amorphous HfO$_2$ with 6.7 OH/nm², reaction Hf(NO3)4 → Hf(NO3)3* + NO3* at a full inhibitor layer of (dimethylamino)trimethylsilane (bound by SiMe3(NMe2) + H* → SiC3H9* + C2H7N; 2.5 per nm²), 1.19 nm² cell, gas at 10 Pa by transition-state theory on rev-vdW-DF2//r2SCAN+rVV10 (remark: not checked against measurements; from a constrained structure, not a true saddle; one patch of a glass that a learned potential made; the product can fall back, so it assumes a further step that takes 1 s; the top may be a constrained point on the way into the layer; the top of the way in, as none of the reaction's own was located; with estimated vibrations) => log10 of the net rate per site in s⁻¹, ignoring competing reactions (150 °C) -12.4, log10 of the net rate per site in s⁻¹, ignoring competing reactions (250 °C) -13.1, log10 of the net rate per site in s⁻¹, ignoring competing reactions (350 °C) -13.5
W (110), bare, reaction Ru(acac)3 → Ru(acac)2* + acac* (Ru(acac)3 = tris(acetylacetonato)ruthenium), 1.48 nm² cell, gas at 10 Pa by transition-state theory on r2SCAN+rVV10 (remark: this method missed its lab check on sticking probabilities; a higher saddle may lie on the way; a lower path may exist; a structure isn't fully relaxed; crowded by its periodic images; the adsorbed molecule has a nearly broken bond; the product can fall back, so it assumes a further step that takes 1 s) => log10 of the net rate per site in s⁻¹, ignoring competing reactions (150 °C) -6.7, log10 of the net rate per site in s⁻¹, ignoring competing reactions (250 °C) -5.0, log10 of the net rate per site in s⁻¹, ignoring competing reactions (350 °C) -3.8, log10 of the net rate per site in s⁻¹, ignoring competing reactions (450 °C) -3.0
bare TiN(100), reaction Mo(cht)(CO)3 → Mo(cht)(CO)2* + CO* (and then CO leaves to the gas; Mo(cht)(CO)3 = tricarbonyl(cycloheptatriene)molybdenum) at a full inhibitor layer of ethanol (bound by EtOH → C2H5O* + ½ H2; 6.7 per nm²), 1.78 nm² cell, gas at 10 Pa by transition-state theory on r2SCAN+rVV10 (remark: not checked against measurements; a higher saddle may lie on the way; from a constrained structure, not a true saddle; its electronic state is in doubt; with estimated vibrations) => log10 of the net rate per site in s⁻¹, ignoring competing reactions (150 °C) -24.8, log10 of the net rate per site in s⁻¹, ignoring competing reactions (250 °C) -20.7, log10 of the net rate per site in s⁻¹, ignoring competing reactions (350 °C) -17.9
Ru (0001), bare, reaction Ru(EtCp)2 → C14H17Ru* + H* (by C-H scission; Ru(EtCp)2 = bis(ethylcyclopentadienyl)ruthenium) at a full inhibitor layer of benzenethiol (bound by PhSH → C6H5S* + ½ H2; 1.9 per nm²), 1.57 nm² cell, gas at 10 Pa by transition-state theory on rev-vdW-DF2//r2SCAN+rVV10 (remark: not checked against measurements; assumes that the H is carried off; the inhibitors move aside, over an unknown barrier; with estimated vibrations) => log10 of the net rate per site in s⁻¹, ignoring competing reactions (150 °C) -4.7, log10 of the net rate per site in s⁻¹, ignoring competing reactions (250 °C) -4.2, log10 of the net rate per site in s⁻¹, ignoring competing reactions (350 °C) -3.7
Si$_{0.5}$Ge$_{0.5}$(100) whose mixed Si-Ge dimers bear OH on Si and H on Ge, on alternating sides of the row, reaction O-H* + MoO2Cl2 → O-MoO2Cl* + HCl at a full inhibitor layer of (dimethylamino)trimethylsilane (bound by SiMe3(NMe2) + H* → SiC3H9* + C2H7N; 3.3 per nm²), less one molecule per cell,, 1.22 nm² cell, gas at 10 Pa by transition-state theory on HSE06-D3(BJ)//r2SCAN+rVV10 (remark: not checked against measurements; one random arrangement of the alloy; with estimated vibrations) => log10 of the net rate per site in s⁻¹, ignoring competing reactions (250 °C) 1.5, log10 of the net rate per site in s⁻¹, ignoring competing reactions (400 °C) 1.0, log10 of the net rate per site in s⁻¹, ignoring competing reactions (550 °C) 0.7
bare Cu(100), reaction HfCp(NMe2)3 → Hf(C5H5)(NMe2)2* + NMe2* (HfCp(NMe2)3 = (cyclopentadienyl)tris(dimethylamido)hafnium), 1.01 nm² cell, gas at 10 Pa by transition-state theory on r2SCAN+rVV10 (remark: this method missed its lab check on sticking probabilities; crowded by its periodic images; the adsorbed molecule has a nearly broken bond; the product can fall back, so it assumes a further step that takes 1 s) => log10 of the net rate per site in s⁻¹, ignoring competing reactions (150 °C) 0.1, log10 of the net rate per site in s⁻¹, ignoring competing reactions (250 °C) -0.2, log10 of the net rate per site in s⁻¹, ignoring competing reactions (350 °C) -0.7, log10 of the net rate per site in s⁻¹, ignoring competing reactions (450 °C) -2.7
amorphous MoO$_3$ with an OH density of 4.1 nm⁻², as a model of native Mo oxide, reaction [C5H4N]H* + Hf(NMe2)4 → [C5H4N]Hf(NMe2)3* + HNMe2 (Hf(NMe2)4 = tetrakis(dimethylamido)hafnium) at a full inhibitor layer of pyridine (bound by pyridine → C5H4N* + H*; 2.0 per nm²), 1.46 nm² cell, gas at 10 Pa by transition-state theory on HSE06-D3(BJ)//r2SCAN+rVV10 (remark: not checked against measurements; a structure isn't fully relaxed; from a constrained structure, not a true saddle; its electronic state is in doubt; one patch of a glass that a learned potential made; with estimated vibrations) => log10 of the net rate per site in s⁻¹, ignoring competing reactions (150 °C) 2.6, log10 of the net rate per site in s⁻¹, ignoring competing reactions (250 °C) 1.5, log10 of the net rate per site in s⁻¹, ignoring competing reactions (350 °C) 0.7
amorphous SiO2 with 4.1 OH per nm², reaction CCTBA → Co2(CO)5(C6H10)* + CO (CCTBA = dicobalt hexacarbonyl tert-butylacetylene), 1.45 nm² cell, gas at 10 Pa by transition-state theory on r2SCAN+rVV10 (remark: this method missed its lab check on sticking probabilities; an approximate top, which may be no true saddle; an unconfirmed saddle; one patch of a glass that a learned potential made; the saddle may be that of another motion; the slab has a lower form; with estimated vibrations) => log10 of the net rate per site in s⁻¹, ignoring competing reactions (150 °C) -9.4, log10 of the net rate per site in s⁻¹, ignoring competing reactions (250 °C) -7.8, log10 of the net rate per site in s⁻¹, ignoring competing reactions (350 °C) -6.6, log10 of the net rate per site in s⁻¹, ignoring competing reactions (450 °C) -5.7
GaN(0001) with 75% of the surface Ga atoms bearing OH and 25% bearing H$_2$O, reaction O-H* + MoCl5 → O-MoCl4* + HCl, 1.05 nm² cell, gas at 10 Pa by transition-state theory on HSE06-D3(BJ)//r2SCAN+rVV10 (remark: r2SCAN+rVV10 missed its lab check on sticking probabilities; a higher saddle may lie on the way; a lower, reacted state exists; includes a surface proton's move; other bonds change too; the polar slab has an unscreened field; the slab has a lower form) => log10 of the net rate per site in s⁻¹, ignoring competing reactions (150 °C) -1.4, log10 of the net rate per site in s⁻¹, ignoring competing reactions (250 °C) 1.2, log10 of the net rate per site in s⁻¹, ignoring competing reactions (350 °C) 3.0, log10 of the net rate per site in s⁻¹, ignoring competing reactions (450 °C) 3.5
amorphous Al$_2$O$_3$ with 7.2 OH/nm², reaction C8H11O3Si* + H2 → C8H12O3Si + H* at a full inhibitor layer of trimethoxy(phenyl)silane (bound by SiPh(OMe)3 + H* → SiC8H11O2* + CH4O; 1.8 per nm²), 1.11 nm² cell, gas at 10 Pa by transition-state theory on ωB97M-V//r2SCAN+rVV10 (remark: r2SCAN+rVV10 missed its lab check on layers' densities and losses; crowded by its periodic images; one patch of a glass that a learned potential made; other bonds change too; the slab has a lower form; with estimated vibrations) => log10 of the net rate per site in s⁻¹, ignoring competing reactions (150 °C) -26.7, log10 of the net rate per site in s⁻¹, ignoring competing reactions (250 °C) -19.9, log10 of the net rate per site in s⁻¹, ignoring competing reactions (350 °C) -15.3, log10 of the net rate per site in s⁻¹, ignoring competing reactions (450 °C) -12.0
Co (0001), bare, reaction CoCp(CO)2 → Co(C5H5)(CO)* + CO* (CoCp(CO)2 = dicarbonyl(cyclopentadienyl)cobalt) at a full inhibitor layer of acetylacetone (enol) (bound by Hacac → C5H7O2* + ½ H2; 2.7 per nm²), 1.47 nm² cell, gas at 10 Pa by transition-state theory on rev-vdW-DF2//r2SCAN+rVV10 (remark: not checked against measurements; from a constrained structure, not a true saddle; the inhibitors move aside, over an unknown barrier; the top may be a constrained point on the way into the layer; with estimated vibrations) => log10 of the net rate per site in s⁻¹, ignoring competing reactions (150 °C) -14.5, log10 of the net rate per site in s⁻¹, ignoring competing reactions (250 °C) -12.0, log10 of the net rate per site in s⁻¹, ignoring competing reactions (350 °C) -10.3
wurtzite CoO(0001) with 5.7 bridging OH per nm² (a model of cobalt's native oxide), carrying the product of O-H* + Mo(NtBu)2(NMe2)2 → O-Mo(NtBu)2(NMe2)* + HNMe2, reaction Mo(NtBu)2(NMe2)* + H2 → MoH(NtBu)(NHtBu)(NMe2)*, 1.40 nm² cell, gas at 10 Pa by transition-state theory on rev-vdW-DF2//r2SCAN+rVV10 (remark: not checked against measurements; the product can fall back, so it assumes a further step that takes 1 s; the reference surface relaxed to a lower form; this method nearly closes the oxide's gap) => log10 of the net rate per site in s⁻¹, ignoring competing reactions (150 °C) -11.0, log10 of the net rate per site in s⁻¹, ignoring competing reactions (250 °C) -10.9, log10 of the net rate per site in s⁻¹, ignoring competing reactions (350 °C) -10.9, log10 of the net rate per site in s⁻¹, ignoring competing reactions (450 °C) -10.9
disordered RuO$_2$ layer on Ru(0001), with 3.8 OH per nm² (a model of ruthenium's native oxide), reaction O-H* + Hf(NMe2)4 → O-Hf(NMe2)3* + HNMe2 (Hf(NMe2)4 = tetrakis(dimethylamido)hafnium) at a full inhibitor layer of butanethiol (bound by BuSH + OH* → C4H9S* + H2O; 3.8 per nm²), less one molecule per cell,, 1.57 nm² cell, gas at 10 Pa by transition-state theory on optB88-vdW//r2SCAN+rVV10 (remark: not checked against measurements; an unconfirmed saddle; its electronic state is in doubt; one patch of a glass that a learned potential made; the reference layer relaxed to a lower form; the separated products may be too high; with estimated vibrations) => log10 of the net rate per site in s⁻¹, ignoring competing reactions (150 °C) -5.9, log10 of the net rate per site in s⁻¹, ignoring competing reactions (250 °C) -5.1, log10 of the net rate per site in s⁻¹, ignoring competing reactions (350 °C) -5.1
β-phase Si$_3$N$_4$(0001) covered by 6.0 OH and 6.0 NH per nm², reaction O-[C4H12NSi]* + MoCl5 → O-MoCl4* + [C4H12NSi]Cl at a full inhibitor layer of bis(dimethylamino)dimethylsilane (bound by SiMe2(NMe2)2 + H* → SiC4H12N* + C2H7N; 2.0 per nm²), 1.50 nm² cell, gas at 10 Pa by transition-state theory on HSE06-D3(BJ)//r2SCAN+rVV10 (remark: not checked against measurements; an unconfirmed saddle; its electronic state is in doubt; the separated products may be too high; the slab has a lower form; with estimated vibrations) => log10 of the net rate per site in s⁻¹, ignoring competing reactions (250 °C) -32.0, log10 of the net rate per site in s⁻¹, ignoring competing reactions (400 °C) -25.0, log10 of the net rate per site in s⁻¹, ignoring competing reactions (550 °C) -20.5